Calculated properties

Task: estimate the r2SCAN+rVV10 result for C₄H₆CdClN₂O₄P (space group P1̄, no. 2) (remark: without LO-TO splitting).
Answer: top optical phonon 3469 cm⁻¹